Simulation summary

[PBE0-D3(BJ)/SMD//B3LYP-D4] Si-Si bond oxidation by peracetic acid in water (Si cluster model SiH(SiH3)F-SiH3), stepwise oxidation mechanism, 3 additional explicit waters, etchant concentration 1 mol/L (remark: this method missed its lab check): maximum Gibbs energy rise from the reactants or any minimum to a later transition state at 25 °C = 63.4 kJ mol⁻¹, log10(k_Eyring/s⁻¹) per bond at 25 °C with 1 mol/L etchant = 1.7
[LC-ωPBE-D3(BJ)/SMD//B3LYP-D4] aqueous-phase Si-Si bond-breaking reaction of HF2⁻ with SiH2-SiH2 in cyclic SiH2(SiH2)4 (a model compound for amorphous Si), microsolvated by 3 extra waters, 1 mol/L etchant, associative route, not the most favorable path found (remark: this method missed its lab check; rough, as a constrained structure stands in for a saddle): maximum Gibbs energy rise from the reactants or any minimum to a later transition state at 25 °C = 105.0 kJ mol⁻¹
[r2SCAN-D4/SMD//B3LYP-D4] the aqueous cleavage of the Ge-Si bond of GeH(OH)2-SiH3 (a cluster model of SiGe) by HF2⁻, 3 further explicit waters, etchant at 1 mol/L, direct path with no adduct (remark: this method missed its lab check; ωB97M-V's barriers for Ge and SiGe are far above those from measured etch rates): maximum Gibbs energy rise from the reactants or any minimum to a later transition state at 25 °C = 134.1 kJ mol⁻¹, log10(k_Eyring/s⁻¹) per bond at 25 °C with 1 mol/L etchant = -10.7
[PBE0-D3(BJ)/SMD//B3LYP-D4] Si-O bond breaking by H2O, with assistance from H3PO4, in the water-solvated Si(OH)F2-OSi(OH)3 cluster model of SiO2, 3 added explicit waters, c(etchant) = 1 mol/L, along the associative path (remark: this method missed its lab check): maximum Gibbs energy rise from the reactants or any minimum to a later transition state at 25 °C = 58.6 kJ mol⁻¹, log10(k_Eyring/s⁻¹) per bond at 25 °C with 1 mol/L etchant = 2.5
[ωB97M-V/C-PCM//B3LYP-D4] the aqueous cleavage of the Ge-Si bond of Ge(SiH3)3-SiH3 (a cluster model of SiGe) by HF2⁻, 3 further explicit waters, etchant at 1 mol/L, direct path with no adduct (remark: this method missed its lab check; ωB97M-V's barriers for Ge and SiGe are far above those from measured etch rates): maximum Gibbs energy rise from the reactants or any minimum to a later transition state at 25 °C = 185.1 kJ mol⁻¹, log10(k_Eyring/s⁻¹) per bond at 25 °C with 1 mol/L etchant = -19.6
[PBE0-D3(BJ)/SMD//B3LYP-D4] aqueous cleavage of the Si-N bond of Si(SiH3)(NH2)2-NHSiH3 (a cluster model of silicon-rich nitride) by HF2⁻, 3 added explicit waters, c(etchant) = 1 mol/L, along the associative path (remark: this method missed its lab check; probably overstates the barrier, as another protonated group would leave first; ωB97M-V's Si-N barriers are far below those from measured etch rates): maximum Gibbs energy rise from the reactants or any minimum to a later transition state at 25 °C = 73.9 kJ mol⁻¹, log10(k_Eyring/s⁻¹) per bond at 25 °C with 1 mol/L etchant = -0.2
[PBE0-D3(BJ)/SMD//B3LYP-D4] the aqueous oxidation of the Si-H bond of SiH(SiH3)2-H (a cluster model of silicon) by H2O2, 3 further explicit waters, etchant at 1 mol/L, an alternative to the lowest path found, one-step oxidation (remark: this method missed its lab check; a closed shell was kept, though an open one is lower): maximum Gibbs energy rise from the reactants or any minimum to a later transition state at 25 °C = 143.7 kJ mol⁻¹
[LC-ωPBE-D3(BJ)/SMD//B3LYP-D4] H2SO4-assisted hydrolysis of the Si–N bond in the silicon nitride cluster model Si(NH2)3-NH2 in aqueous solution, 3 additional explicit water molecules, 1 M preassociated etchant, associative pathway (remark: this method missed its lab check; ωB97M-V's Si-N barriers are far below those from measured etch rates): Gibbs free energy of activation ΔG‡ at 25 °C for the greatest climb from the reactants or any previously reached minimum (whether or not on the path) = 51.2 kJ mol⁻¹, per-bond log10 TST rate (rate in s⁻¹) for 1 M preassociated etchant at T = 25 °C = 3.8
[ωB97M-V/SMD//B3LYP-D4] H3PO4-induced splitting of Si(NH2)3-N(CH3)SiH3 (SiCN model cluster) at its Si–N bond under aqueous conditions, microsolvated by 3 extra waters, 1 mol/L etchant, associative route, not the most favorable path found (remark: this method missed its lab check; ωB97M-V's Si-N barriers are far below those from measured etch rates): maximum Gibbs energy rise from the reactants or any minimum to a later transition state at 25 °C = 27.8 kJ mol⁻¹
[PBE0-D3(BJ)/SMD//B3LYP-D4] aqueous Si(OH)F2-OSi(OH)3 + HF2⁻ reaction (Si–O cleavage, SiO2 cluster model), 3 added explicit waters, c(etchant) = 1 mol/L, along the associative path (remark: this method missed its lab check): maximum Gibbs energy rise from the reactants or any minimum to a later transition state at 25 °C = 51.4 kJ mol⁻¹, log10(k_Eyring/s⁻¹) per bond at 25 °C with 1 mol/L etchant = 3.8
[ωB97M-V/SMD//B3LYP-D4] attack of two HF molecules in water that cleaves the W–O bond of WO2(OH)-OWO2OH (a molecular model of WO3), 3 extra explicit H2O, [preassociated etchant] = 1 M, via initial coordination of the entering group to the metal (remark: this method missed its lab check; rough, as its top isn't a saddle; the metal has fewer neighbors than in many solids, so may react far more easily than its film; the metal may hold too few waters; ωB97M-V's barriers on metals are below measured ones; forms with a further bridge, which can be much lower, were left out): maximum Gibbs energy rise from the reactants or any minimum to a later transition state at 25 °C = 46.4 kJ mol⁻¹, per-bond log10 TST rate (rate in s⁻¹) for 1 M preassociated etchant at T = 25 °C = 4.7
[ωB97M-V/C-PCM//B3LYP-D4] HBr-induced splitting of Zr(OH)3-OZr(OH)3 (ZrO2 model cluster) at its Zr–O bond under aqueous conditions, 3 extra explicit H2O, [preassociated etchant] = 1 M, via initial coordination of the entering group to the metal (remark: this method missed its lab check; the metal has fewer neighbors than in many solids, so may react far more easily than its film; the metal may hold too few waters; ωB97M-V's barriers on metals are below measured ones; forms with a further bridge, which can be much lower, were left out): maximum Gibbs energy rise from the reactants or any minimum to a later transition state at 25 °C = 60.4 kJ mol⁻¹, per-bond log10 TST rate (rate in s⁻¹) for 1 M preassociated etchant at T = 25 °C = 2.2
[r2SCAN-D4/SMD//B3LYP-D4] neutral aqueous hydrolysis of Si(CH2SiH3)(OH)2–NHSiH3 (a cluster mimicking SiCN) at the Si–N bond, pure water, 3 explicit water molecules added, associative alternative to the lowest pathway identified (remark: this method missed its lab check; ωB97M-V's Si-N barriers are far below those from measured etch rates): maximum Gibbs energy rise from the reactants or any minimum to a later transition state at 25 °C = 83.0 kJ mol⁻¹
[r2SCAN-D4/SMD//B3LYP-D4] Ge–Ge oxidation in Ge(GeH3)(OH)2–GeH3 (Ge cluster model) by CH3CO3H(aq), stepwise oxidation mechanism, 3 additional explicit waters, etchant concentration 1 mol/L (remark: this method missed its lab check; ωB97M-V's barriers for Ge and SiGe are far above those from measured etch rates): maximum Gibbs energy rise from the reactants or any minimum to a later transition state at 25 °C = 62.0 kJ mol⁻¹, log10(k_Eyring/s⁻¹) per bond at 25 °C with 1 mol/L etchant = 1.9
[ωB97M-V/C-PCM//B3LYP-D4] reaction of F⁻ with the Ge(GeH3)F2–H cluster model of Ge that breaks the Ge–H bond in water, microsolvated by 3 extra waters, 1 mol/L etchant, associative route, not the most favorable path found (remark: this method missed its lab check; rough, as a constrained structure stands in for a saddle; ωB97M-V's barriers for Ge and SiGe are far above those from measured etch rates): maximum Gibbs energy rise from the reactants or any minimum to a later transition state at 25 °C = 137.6 kJ mol⁻¹
[PBE0-D3(BJ)/SMD//B3LYP-D4] aqueous cleavage of the Si-O bond of Si(OSi(OH)3)2(OH)-OSi(OH)3 (a cluster model of SiO2) by HF2⁻, 3 added explicit waters, c(etchant) = 1 mol/L, along the associative path (remark: this method missed its lab check): maximum Gibbs energy rise from the reactants or any minimum to a later transition state at 25 °C = 58.7 kJ mol⁻¹, log10(k_Eyring/s⁻¹) per bond at 25 °C with 1 mol/L etchant = 2.5